Simulation summary

Q: What does HSE06 give for an O vacancy with added N near the interface of amorphous HfO2 on amorphous In2O3 (1.0 Å into the amorphous HfO2 from interface 1) (remark: one site in one model; shallow levels aren't counted; the defect moves or rebonds away from this site; includes a wider rearrangement of the stack; a more oxidized form may be more stable)?
A: The stable defect charge at EF − EV = 0, with EV that of a-In₂O₃ is 5 e.

Task: estimate the RPBE + transition-state theory with r2SCAN vibrations result for the Mo adatom on Mo/Si-terminated C11b MoSi2(110) (ideal cut) (remark: the same calculation in r2SCAN missed its lab check on pure metals' adatoms; its lowest form is Mo on Si's site plus Si adatom; uses lower magnetic states in which it wasn't relaxed; this ideal face wouldn't be stable in equilibrium; may not be converged with the cell's size).
Answer: base-10 logarithm of the surface mass-transport coefficient δD in cm³ s⁻¹ in the [1̄10] direction at 100 °C, stoichiometric material -56.3, base-10 logarithm of the surface mass-transport coefficient δD in cm³ s⁻¹ in the [1̄10] direction at 300 °C, stoichiometric material -39.9 and base-10 logarithm of the surface mass-transport coefficient δD in cm³ s⁻¹ in the [1̄10] direction at 400 °C, stoichiometric material -35.4

Task: estimate the HSE06 (partly with r2SCAN force constants) + T-matrix and Boltzmann transport result for Ptᵢ in 4H-silicon carbide [P6₃mc] (4H stacking, 1 × 10²⁰ uncharged defects per cubic centimetre) (remark: the same calculation in r2SCAN missed its lab check; from a small supercell, whose images affect the defect strongly).
Answer: average inverse phonon lifetime due to defects at 2 THz 13 ns⁻¹, average inverse phonon lifetime due to defects at 3 THz 780 ns⁻¹, average inverse phonon lifetime due to defects at 4 THz 190 ns⁻¹, average inverse phonon lifetime due to defects at 6 THz 170 ns⁻¹, average inverse phonon lifetime due to defects at 8 THz 170 ns⁻¹ and average inverse phonon lifetime due to defects at 12 THz 140 ns⁻¹

Q: What does HSE06-D3(BJ) on r2SCAN+rVV10 geometries give for MoSSe bilayer (SeMoS/SMoSe from the bottom) with AbA AbA registry (εxx = εyy = -4%, atomic planes listed from the bottom, A/B/C for anions and a/b/c for cations) (remark: not checked against measurements; sensitive to the layer spacing, which this method didn't relax)?
A: The energy relative to AbA BcB stacking is 116.12 meV per unit cell.

Task: estimate the r2SCAN ΔSCF on r2SCAN+rVV10 geometries result for an O atom (bonded to C and Ge) of intact adsorbed Ge(OMe)4 on bare Cu(111) (coverage 1.14 per nm²) (remark: not checked against measurements; at best metastable, as a reacted form is lower).
Answer: initial-state part of the O 1s shift (relative to O bonded to C and Ge in gaseous Ge(OMe)4, after adding the adsorbate-free surface's work function) 0.10 eV

Q: What does DD-r2SCAN give for the Al_Ge–As_Ge center in rutile germania [P4₂/mnm] (global-minimum configuration found for each charge state) (remark: not checked against measurements)?
A: The algebraically smallest eigenvalue of Pij, the elastic dipole tensor, in the 0 charge state (positive if the crystal expands) is -4.4 eV, the intermediate eigenvalue of the elastic dipole tensor in charge state 0 (positive for lattice expansion) is -3.2 eV and the largest eigenvalue of the defect force-dipole tensor at charge 0 (positive when the defect expands the lattice) is -1.6 eV.

Q: What does HSE06 on r2SCAN geometries give for an O atom (bonded to 2 In and 1 Ga; 2.70 Å from the defect) at interstitial H (charge -1; as H on metal; nearest metals Ga at 1.6 Å, Zn at 1.8 Å, Ga at 2.8 Å, Ga at 2.9 Å and In at 3.1 Å) in amorphous multicomponent oxide with In, Ga and Zn cations in a mole ratio of 1:4:1 (remark: such values missed their lab check; a learned potential made the glass; usually not the lowest form at this charge; includes a lasting rearrangement of the glass)?
A: The ¹⁷O quadrupolar coupling constant C_Q is 5.43 MHz.

Task: estimate the r2SCAN ΔSCF result for the S_O–Sc_Hf center in m-hafnia (charge -1, on the O site with 3 Hf at 2.04 to 2.14 Å, atom: Hf with 6 O at 2.10 to 2.20 Å and 1 S at 2.37 Å, 2.4 Å from the defect) (remark: such values missed their lab check, which had only other elements; the frozen core may make Hf's shifts 10 to 20% too large).
Answer: Hf 4f core-level binding energy shift from the defect-free crystal -0.45 eV, initial-state Hf 4f binding-energy shift with respect to the pristine crystal -0.27 eV and ΔEB(Hf 4f) due to final-state effects (vs. the pristine host) -0.18 eV

Q: What does r2SCAN on r2SCAN+rVV10 geometries give for a surface Ti atom (bonded to 5 N, and to P of the adsorbate; 0.1 Å below the adsorbate-free surface's top heavy atom) beside reacted PCl3 (split into Cl2P (on Ti) and Cl (on Ti)) on pristine TiN(100) (coverage 0.86 × 10¹⁴ cm⁻²) (remark: other products may be lower)?
A: The net Bader charge of the titanium atom in the ground state is 1.82 e and the final-state Bader charge of Ti, including the core-hole charge is 1.45 e.

Q: What does r²SCAN give for W migration by the vacancy mechanism in Ag [Fm-3m] (on Ag's site, paired with a vacancy of Ag)?
A: The q_Bader(W) at the transition state is 0.56 e, the local magnetic moment on W in the transition state is 2.90 Bohr magnetons, the relaxation volume at the saddle point is -2.6 Å^3 and the nearest tungsten-silver distance at the transition state is 2.70 Å.

Task: estimate the LAK on r2SCAN geometries result for an O atom (bonded to 2 Ga and 1 Zn; 2.69 Å from the defect) at an O vacancy holding one H (charge +1; as H on metal; the missing O was bonded to 1 In and 2 Ga; nearest metals Ga at 1.6 Å, Ga at 2.8 Å, In at 2.8 Å, In at 2.9 Å and Zn at 3.2 Å) in amorphous In-Ga-Zn oxide (In:Ga:Zn = 1:2:1) (remark: such values missed their lab check; a learned potential made the glass).
Answer: ¹⁷O quadrupolar coupling constant C_Q 4.99 MHz

Q: What does PBEsol give for H diffusion along the fcc Al Σ3[11̄0](112) STGB (remark: the same calculation in r2SCAN missed its lab check)?
A: The energy of the segregated solute minus that at its most stable site in bulk Al is -0.23 eV.